{"formula": "ZnInGaO4", "sg": "R3m", "case": "Al atom occupying a Ga lattice site (Al(Ga)), optimal growth conditions for doping, Al at -6.85 eV and Ga at -3.76 eV on a chemical-potential scale where the pure elements are 0", "xc": "r2SCAN with HSE06 band edges", "remark": "not checked against measurements", "formation energy in the 0 charge state with the Fermi level at the valence band maximum [eV]": 0.20, "defect formation energy at mid-gap [eV]": 0.20}
{"formula": "wurtzite CdSe", "sg": "P63mc", "case": "Sb on Cd's site, in the growth that favours it most, with chemical potentials relative to the elements of 0 eV for Sb and -0.97 eV for Cd", "xc": "r2SCAN+rVV10 with HSE06 band edges + a hydrogenic model with r2SCAN's band mass", "remark": "not checked against measurements", "formation energy in the 0 charge state with the Fermi level at the valence band maximum [eV]": 1.58}
{"formula": "alpha-Si3N4", "sg": "P31c", "case": "Ag interstitial (Ag(i)), under the most favourable growth conditions for the dopant, Δμ_Ag = 0 eV relative to the elemental phase", "xc": "r2SCAN with HSE06 band edges", "remark": "a lower state may be missing; not checked against measurements", "formation energy in the +1 charge state with the Fermi level at the valence band maximum [eV]": -0.48, "formation energy in the 0 charge state with the Fermi level at the valence band maximum [eV]": 4.41, "formation energy in the -1 charge state with the Fermi level at the valence band maximum [eV]": 9.42, "formation energy in the -2 charge state with the Fermi level at the valence band maximum [eV]": 15.41, "defect formation energy at mid-gap [eV]": 2.58}
{"formula": "2H-WSe2", "sg": "P63/mmc", "case": "Na interstitial (Na(i)), under the most favourable growth conditions for the dopant, Δμ_Na = -1.42 eV relative to the elemental phase", "xc": "r2SCAN+rVV10 with HSE06 band edges", "remark": "a lower state may be missing; not checked against measurements", "formation energy in the +1 charge state with the Fermi level at the valence band maximum [eV]": 0.64, "defect formation energy at mid-gap [eV]": 1.39}
{"formula": "B1 MgO", "case": "Zn interstitial (Zn(i)), under the most favourable growth conditions for the dopant, Δμ_Zn = 0 eV relative to the elemental phase", "xc": "r2SCAN with HSE06 band edges", "remark": "a lower state may be missing; not checked against measurements", "formation energy in the +2 charge state with the Fermi level at the valence band maximum [eV]": 0.57, "formation energy in the +1 charge state with the Fermi level at the valence band maximum [eV]": 5.55, "formation energy in the 0 charge state with the Fermi level at the valence band maximum [eV]": 10.90, "defect formation energy at mid-gap [eV]": 7.11}
{"formula": "monoclinic ZrO2", "sg": "P21/c", "case": "Er on Zr's site, in the growth that favours it most, with chemical potentials relative to the elements of -8.09 eV for Er and -9.04 eV for Zr", "xc": "r2SCAN with HSE06 band edges", "remark": "the guest's 4f shell is frozen; not checked against measurements", "formation energy in the -1 charge state with the Fermi level at the valence band maximum [eV]": 2.59, "defect formation energy at mid-gap [eV]": -0.01}
{"formula": "CuAu-ordered Ga0.5Al0.5As", "case": "Cu interstitial (Cu(i)), chemically ordered alloy, growth conditions giving the lowest formation energy, Δμ(Cu) = 0 eV with respect to elemental Cu", "xc": "r2SCAN with HSE06 band edges", "remark": "a lower state may be missing; not checked against measurements", "formation energy in the +1 charge state with the Fermi level at the valence band maximum [eV]": 0.60, "formation energy in the 0 charge state with the Fermi level at the valence band maximum [eV]": 2.34, "formation energy in the -1 charge state with the Fermi level at the valence band maximum [eV]": 4.24, "defect formation energy at mid-gap [eV]": 1.52}
{"formula": "monoclinic Ga2O3", "case": "F interstitial (F(i)), chemical potentials referenced to the elemental phases", "xc": "HSE", "remark": "a lower state may be missing; the guest may have taken a host atom's site; not checked against measurements", "formation energy in the +3 charge state with the Fermi level at the valence band maximum [eV]": -2.83, "formation energy in the +2 charge state with the Fermi level at the valence band maximum [eV]": -2.33, "formation energy in the +1 charge state with the Fermi level at the valence band maximum [eV]": -1.29}
{"formula": "α-quartz SiO2", "case": "Pb atom occupying a Si lattice site (Pb(Si)), optimal growth conditions for doping, Pb at -1.69 eV and Si at -6.86 eV on a chemical-potential scale where the pure elements are 0", "xc": "r2SCAN with HSE06 band edges + a polaron self-interaction correction", "remark": "not converged with the cell's size; not checked against measurements", "formation energy in the +1 charge state with the Fermi level at the valence band maximum [eV]": 1.57}
{"formula": "alpha-GeTe", "sg": "R3m", "case": "Nb atom occupying a Ge lattice site (Nb(Ge)), optimal growth conditions for doping, Nb at -1.75 eV and Ge at 0 eV on a chemical-potential scale where the pure elements are 0", "xc": "r2SCAN+rVV10 with HSE06 band edges", "remark": "the defect may not keep this charge in a larger cell; not checked against measurements", "formation energy in the +3 charge state with the Fermi level at the valence band maximum [eV]": 1.80, "formation energy in the -1 charge state with the Fermi level at the valence band maximum [eV]": 3.04}
{"formula": "w-AlN", "case": "Ar interstitial (Ar(i)), under the most favourable growth conditions for the dopant, Δμ_Ar = 0 eV relative to the elemental phase", "xc": "r2SCAN with HSE06 band edges", "remark": "a lower state may be missing; not converged with the cell's size; not checked against measurements", "formation energy in the +1 charge state with the Fermi level at the valence band maximum [eV]": 8.67, "formation energy in the 0 charge state with the Fermi level at the valence band maximum [eV]": 10.53, "defect formation energy at mid-gap [eV]": 10.53}
{"formula": "zeta-Nb2O5", "case": "Cl atom occupying an O lattice site (Cl(O)), Wyckoff 8f, CN = 2 (Nb), ⟨d⟩ = 1.94 Å, best-case growth for this defect, μ − μ(element) = -1.6 eV for Cl and -3.19 eV for O", "xc": "r2SCAN with HSE06 band edges + a polaron self-interaction correction", "remark": "not converged with the cell's size; not checked against measurements", "formation energy in the 0 charge state with the Fermi level at the valence band maximum [eV]": 1.50}
{"formula": "rutile SnO2", "case": "Nb atom occupying a Sn lattice site (Nb(Sn)), optimal growth conditions for doping, Nb at -3.22 eV and Sn at 0 eV on a chemical-potential scale where the pure elements are 0", "xc": "r2SCAN with HSE06 band edges", "remark": "not checked against measurements", "formation energy in the +1 charge state with the Fermi level at the valence band maximum [eV]": -2.66, "defect formation energy at mid-gap [eV]": -1.23}
{"formula": "tungstenite (WS2)", "sg": "P63/mmc", "case": "H atom occupying a S lattice site (H(S)), optimal growth conditions for doping, H at -0.71 eV and S at -1.37 eV on a chemical-potential scale where the pure elements are 0", "xc": "r2SCAN+rVV10 with HSE06 band edges", "remark": "the defect may not keep this charge in a larger cell; not checked against measurements", "formation energy in the -3 charge state with the Fermi level at the valence band maximum [eV]": 7.45}
{"formula": "Si2ON2", "sg": "Cmc21", "case": "W on Si's site, with the pure elements as reservoirs", "xc": "HSE", "remark": "a hybrid suits this metal reservoir poorly; not checked against measurements", "formation energy in the -2 charge state with the Fermi level at the valence band maximum [eV]": 15.19, "formation energy in the -3 charge state with the Fermi level at the valence band maximum [eV]": 20.71}
{"formula": "monoclinic HfO2", "sg": "P21/c", "case": "Cd on Hf's site, in the growth that favours it most, with chemical potentials relative to the elements of -1.42 eV for Cd and -9.21 eV for Hf", "xc": "r2SCAN with HSE06 band edges + a polaron self-interaction correction", "remark": "not checked against measurements", "formation energy in the -1 charge state with the Fermi level at the valence band maximum [eV]": 4.61}
{"formula": "zinc blende GaAs", "sg": "F-43m", "case": "Li interstitial (Li(i)), under the most favourable growth conditions for the dopant, Δμ_Li = -0.87 eV relative to the elemental phase", "xc": "r2SCAN with HSE06 band edges + a hydrogenic model with r2SCAN's band mass", "remark": "a lower state may be missing; not checked against measurements", "formation energy in the 0 charge state with the Fermi level at the valence band maximum [eV]": 1.19}
{"formula": "zinc blende GaSb", "case": "B atom occupying a Ga lattice site (B(Ga)), optimal growth conditions for doping, B at 0 eV and Ga at -0.42 eV on a chemical-potential scale where the pure elements are 0", "xc": "r2SCAN+rVV10 with HSE06 band edges", "remark": "an unsure finite-size correction; the defect may not keep this charge in a larger cell; not checked against measurements", "formation energy in the -1 charge state with the Fermi level at the valence band maximum [eV]": 2.84}
{"formula": "sellaite (MgF2)", "case": "Sb atom occupying a Mg lattice site (Sb(Mg)), chemical potentials referenced to the elemental phases", "xc": "HSE", "remark": "not checked against measurements", "formation energy in the -1 charge state with the Fermi level at the valence band maximum [eV]": 16.32, "formation energy in the -2 charge state with the Fermi level at the valence band maximum [eV]": 24.89, "formation energy in the -3 charge state with the Fermi level at the valence band maximum [eV]": 33.76}
{"formula": "α-As2Te3", "sg": "C2/m", "case": "S on Te's site, on the 4i site with 3 As neighbours at a mean 2.82 Å, in the growth that favours it most, with chemical potentials relative to the elements of -0.31 eV for S and 0 eV for Te", "xc": "r2SCAN+rVV10 with HSE06 band edges", "remark": "not checked against measurements", "formation energy in the +2 charge state with the Fermi level at the valence band maximum [eV]": 0.83, "formation energy in the 0 charge state with the Fermi level at the valence band maximum [eV]": 0.14, "formation energy in the -2 charge state with the Fermi level at the valence band maximum [eV]": 1.62}
{"formula": "h-BN", "sg": "P63/mmc", "case": "P atom occupying a N lattice site (P(N)), optimal growth conditions for doping, P at 0 eV and N at -1.82 eV on a chemical-potential scale where the pure elements are 0", "xc": "r2SCAN+rVV10 with HSE06 band edges", "remark": "not converged with the cell's size; not checked against measurements", "formation energy in the 0 charge state with the Fermi level at the valence band maximum [eV]": 3.64, "formation energy in the -1 charge state with the Fermi level at the valence band maximum [eV]": 8.52, "formation energy in the -2 charge state with the Fermi level at the valence band maximum [eV]": 14.02, "defect formation energy at mid-gap [eV]": 3.64}
{"formula": "3C-SiC", "case": "Cr interstitial (Cr(i)), under the most favourable growth conditions for the dopant, Δμ_Cr = -0.01 eV relative to the elemental phase", "xc": "r2SCAN with HSE06 band edges", "remark": "a lower state may be missing; not checked against measurements", "formation energy in the +2 charge state with the Fermi level at the valence band maximum [eV]": 3.30, "formation energy in the +1 charge state with the Fermi level at the valence band maximum [eV]": 4.16, "defect formation energy at mid-gap [eV]": 5.27}
{"formula": "cubic diamond (C)", "case": "Cu interstitial (Cu(i)), under the most favourable growth conditions for the dopant, Δμ_Cu = 0 eV relative to the elemental phase", "xc": "r2SCAN with HSE06 band edges", "remark": "a lower state may be missing; an unsure finite-size correction; not checked against measurements", "formation energy in the -3 charge state with the Fermi level at the valence band maximum [eV]": 32.58}
{"formula": "wurtzite GaN", "case": "Na interstitial (Na(i)), under the most favourable growth conditions for the dopant, Δμ_Na = -0.15 eV relative to the elemental phase", "xc": "r2SCAN with HSE06 band edges + a hydrogenic model with r2SCAN's band mass", "remark": "a lower state may be missing; not checked against measurements", "formation energy in the 0 charge state with the Fermi level at the valence band maximum [eV]": 4.58}
{"formula": "Si2CN4", "sg": "Aea2", "case": "P on Si's site, with chemical potentials relative to the elements of -1.09 eV for P and -2.98 eV for Si", "xc": "r2SCAN with HSE06 band edges", "remark": "the host itself is unstable; the chemical potentials are unsure; not checked against measurements", "formation energy in the +1 charge state with the Fermi level at the valence band maximum [eV]": -1.87, "formation energy in the 0 charge state with the Fermi level at the valence band maximum [eV]": 2.52, "formation energy in the -1 charge state with the Fermi level at the valence band maximum [eV]": 5.63, "defect formation energy at mid-gap [eV]": 1.01}
{"formula": "orthorhombic Ta3N5", "case": "H atom occupying a N lattice site (H(N)), site 8f (3 Ta, ⟨d⟩ = 2.01 Å), Δμ(H) = -0.71 eV, Δμ(N) = -1.02 eV", "xc": "r2SCAN with HSE06 band edges + a hydrogenic model with r2SCAN's band mass", "remark": "not checked against measurements", "formation energy in the +1 charge state with the Fermi level at the valence band maximum [eV]": 0.22, "formation energy in the 0 charge state with the Fermi level at the valence band maximum [eV]": 2.49}
{"formula": "cubic Y2O3", "case": "Ar interstitial (Ar(i)), under the most favourable growth conditions for the dopant, Δμ_Ar = 0 eV relative to the elemental phase", "xc": "r2SCAN with HSE06 band edges", "remark": "a lower state may be missing; the guest may have taken a host atom's site; not checked against measurements", "formation energy in the +2 charge state with the Fermi level at the valence band maximum [eV]": 2.38}
{"formula": "zinc-blende GeSi", "sg": "F-43m", "case": "Ir on Ge's site, in the growth that favours it most, with chemical potentials relative to the elements of -1.78 eV for Ir and 0 eV for Ge", "xc": "r2SCAN with HSE06 band edges", "remark": "not converged with the cell's size; not checked against measurements", "formation energy in the -1 charge state with the Fermi level at the valence band maximum [eV]": 2.84}
{"formula": "ordered Sc0.125Al0.875N", "sg": "Cm", "case": "Zn atom occupying an Al lattice site (Zn(Al)), ordered alloy, Wyckoff position 2a, neighbors: 4 N, mean distance 1.91 Å, optimal growth conditions for incorporation on this site, element-referenced chemical potentials Zn: 0 eV, Al: -2.23 eV", "xc": "r2SCAN with HSE06 band edges + a polaron self-interaction correction", "remark": "the host itself is unstable; the chemical potentials are unsure; not checked against measurements", "formation energy in the 0 charge state with the Fermi level at the valence band maximum [eV]": 2.29}
{"formula": "zinc blende CdS", "sg": "F-43m", "case": "Si atom occupying a S lattice site (Si(S)), optimal growth conditions for doping, Si at 0 eV and S at -1.61 eV on a chemical-potential scale where the pure elements are 0", "xc": "r2SCAN with HSE06 band edges", "remark": "an unsure finite-size correction; not checked against measurements", "formation energy in the +4 charge state with the Fermi level at the valence band maximum [eV]": -0.99}
{"formula": "ordered Ga0.125Al0.875N", "sg": "Cm", "case": "W atom occupying a Ga lattice site (W(Ga)), ordered alloy, at the chemical-potential limit that minimizes the defect formation energy, μ_W = 0 eV and μ_Ga = -0.27 eV referenced to the elements", "xc": "r2SCAN with HSE06 band edges", "remark": "an unsure finite-size correction; not checked against measurements", "formation energy in the +3 charge state with the Fermi level at the valence band maximum [eV]": -3.59, "formation energy in the -3 charge state with the Fermi level at the valence band maximum [eV]": 19.84}
{"formula": "ordered Ge0.25Si0.75", "sg": "P-4m2", "case": "Rh atom occupying a Si lattice site (Rh(Si)), ordered alloy, Wyckoff 1c, NN: 4 Si, d_avg = 2.36 Å, growth limit of lowest defect formation energy, Δμ(Rh) = -1.72 eV, Δμ(Si) = 0 eV vs. elements", "xc": "r2SCAN with HSE06 band edges", "remark": "not checked against measurements", "formation energy in the +1 charge state with the Fermi level at the valence band maximum [eV]": 1.68, "formation energy in the 0 charge state with the Fermi level at the valence band maximum [eV]": 2.18, "formation energy in the -1 charge state with the Fermi level at the valence band maximum [eV]": 2.96, "formation energy in the -2 charge state with the Fermi level at the valence band maximum [eV]": 4.52, "defect formation energy at mid-gap [eV]": 2.14}